According to r2SCAN, Ga2 Li1 Tc1 [No. 225] has a formation enthalpy of -0.16 eV per atom.

According to r2SCAN, Al6 Ni5 O14 [No. 2] has a formation enthalpy of -2.41 eV per atom.